DFT results

formula & space group & system & theory & remark & result \\
\hline
CuO & P42/mmc & - & optB86b-vdW & - & electronic density of states near the Fermi level (within about 0.2 eV) 0.553 states/eV per atom; average Fermi velocity 2.995 10⁵ m/s \\
CsKUBr6 & F-43m, No. 216 & ε_biax = +1.5% in the (111) plane & PBEsol & doubtful & electronic density of states near the Fermi level (within about 0.2 eV) 1.111 states/eV per atom; spin polarization around the Fermi energy 100 % \\
Gd2Co2B3C & P1, No. 1 & under 1.5 GPa pressure & r2SCAN & - & electronic density of states near the Fermi level (within about 0.2 eV) 0.424 states/eV per atom; spin polarization around the Fermi energy 18.07 %; largest local magnetic moment (spin contribution) 7.026 Bohr magnetons \\
vanadium digermanide & I4/mmm, No. 139 & - & HSE06 & - & electronic density of states near the Fermi level (within about 0.2 eV) 0.319 states/eV per atom; average Fermi velocity 6.597 10⁵ m/s; G_H 119.7 GPa; E_VRH 285.4 GPa; second-order elastic constant C11 246.5 GPa; second-order elastic constant C12 135.8 GPa \\
Y4CdAuZn2 & Pmm2, No. 25 & biaxially strained by +2.25% in the (100) plane, cell otherwise fixed & vdW-DF-cx & - & electronic density of states near the Fermi level (within about 0.2 eV) 0.918 states/eV per atom \\
Ni6Al & R-3 & - & PBEsol & - & electronic density of states near the Fermi level (within about 0.2 eV) 1.383 states/eV per atom; spin polarization around the Fermi energy -20.98 %; largest local magnetic moment (spin contribution) 0.170 Bohr magnetons \\
Mo5Ni2 & C2/m, No. 12 & under 3 GPa pressure & r2SCAN+rVV10 & - & electronic density of states near the Fermi level (within about 0.2 eV) 0.772 states/eV per atom \\
TiCu4Al3 & P4/mmm, No. 123 & - & r2SCAN & - & electronic density of states near the Fermi level (within about 0.2 eV) 0.461 states/eV per atom \\
NaMoF6 & Fm-3m, No. 225 & - & LDA & doubtful: the average over energy may be far from the value at the Fermi level itself, and can even change the other way & electronic density of states near the Fermi level (within about 0.2 eV) 0.962 states/eV per atom \\
Sn2NbTe4 & C2/m, No. 12 & constrained to the Ti2NbTe4 lattice & r2SCAN & - & electronic density of states near the Fermi level (within about 0.2 eV) 0.583 states/eV per atom \\
Ni7Co & R-3m, No. 166 & constrained to the Mn7Co lattice & PBEsol & - & electronic density of states near the Fermi level (within about 0.2 eV) 1.571 states/eV per atom; spin polarization around the Fermi energy -71.01 %; second-order elastic constant C11 332.8 GPa; second-order elastic constant C12 155.4 GPa; second-order elastic constant C13 87.14 GPa; second-order elastic constant C33 402.3 GPa \\
TaAsTe & P4/nmm, No. 129 & constrained to the TaAsSe lattice & rMS-RPBEl & - & electronic density of states near the Fermi level (within about 0.2 eV) 0.756 states/eV per atom \\
Mg2Pd & Fm-3m, No. 225 & - & rSCAN & - & electronic density of states near the Fermi level (within about 0.2 eV) 0.310 states/eV per atom; average Fermi velocity 10.54 10⁵ m/s \\
LuCuSn2 & P4/nmm, No. 129 & - & r2SCAN+rVV10+SOC & doubtful & electronic density of states near the Fermi level (within about 0.2 eV) 0.353 states/eV per atom \\
UCr4C4 & I4/m & - & r2SCAN & - & electronic density of states near the Fermi level (within about 0.2 eV) 0.967 states/eV per atom; G_H 121.7 GPa; E_VRH 312.0 GPa; second-order elastic constant C11 416.8 GPa; second-order elastic constant C12 176.0 GPa; second-order elastic constant C13 151.0 GPa \\
YAu & Cmcm, No. 63 & - & LDA (VWN) & - & electronic density of states near the Fermi level (within about 0.2 eV) 0.715 states/eV per atom; average Fermi velocity 3.762 10⁵ m/s \\
hafnium monosilicide & Fm-3m, No. 225 & - & LDA & - & electronic density of states near the Fermi level (within about 0.2 eV) 0.260 states/eV per atom; average Fermi velocity 4.442 10⁵ m/s; total energy with respect to the Pnma structure 293.5 meV/atom \\
lead disulfide & Fm-3m, No. 225 & - & WC & - & electronic density of states near the Fermi level (within about 0.2 eV) 1.530 states/eV per atom; average Fermi velocity 3.207 10⁵ m/s \\
Fe2Pd4SeS3 & Cm & - & r2SCAN+rVV10 & - & electronic density of states near the Fermi level (within about 0.2 eV) 0.493 states/eV per atom \\
SbAlPAs & I41md, No. 109 & - & LDA (VWN) & - & electronic density of states near the Fermi level (within about 0.2 eV) 0.335 states/eV per atom \\
AgAu5Cu & Imm2, No. 44 & - & PBEsol & - & electronic density of states near the Fermi level (within about 0.2 eV) 0.272 states/eV per atom \\
Mn3CdGe2 & P6/mmm & - & HSE03 & - & electronic density of states near the Fermi level (within about 0.2 eV) 0.390 states/eV per atom; spin polarization around the Fermi energy -51.43 %; largest local magnetic moment (spin contribution) 3.507 Bohr magnetons \\
TaV7 & I4/mmm, No. 139 & under 12 GPa pressure & r2SCAN & - & electronic density of states near the Fermi level (within about 0.2 eV) 1.569 states/eV per atom \\
Sr4In2Ge2BiAs & Pm & - & mBEEF & - & electronic density of states near the Fermi level (within about 0.2 eV) 0.101 states/eV per atom \\
Ca2MgCu4Ga3 & P-4m2, No. 115 & - & rMS-RPBEl & - & electronic density of states near the Fermi level (within about 0.2 eV) 0.433 states/eV per atom \\
Hf2PdP & Cmcm, No. 63 & - & PBEsol & - & electronic density of states near the Fermi level (within about 0.2 eV) 0.604 states/eV per atom \\
LaPtGa3 & I4mm, No. 107 & - & SCAN & - & electronic density of states near the Fermi level (within about 0.2 eV) 0.433 states/eV per atom \\
TiPtAl2 & P21/m, No. 11 & - & HSE06 & - & electronic density of states near the Fermi level (within about 0.2 eV) 0.338 states/eV per atom \\
NaInAs & C2/m, No. 12 & - & TM & - & electronic density of states near the Fermi level (within about 0.2 eV) 0.073 states/eV per atom \\
Cr3Fe & P63/mmc, No. 194 & - & HSE06 & doubtful: it relaxed to a cell whose proportions differ from the given one's by over 8% & electronic density of states near the Fermi level (within about 0.2 eV) 1.049 states/eV per atom \\
Mo2W7 & P-3m1, No. 164 & - & r2SCAN & - & electronic density of states near the Fermi level (within about 0.2 eV) 0.433 states/eV per atom \\
Co2BiO6 & P-31m, No. 162 & - & optB86b-vdW+SOC & - & electronic density of states near the Fermi level (within about 0.2 eV) 0.627 states/eV per atom; largest local magnetic moment (spin contribution) 0.458 Bohr magnetons; maximum absolute local orbital moment 0.025 Bohr magnetons \\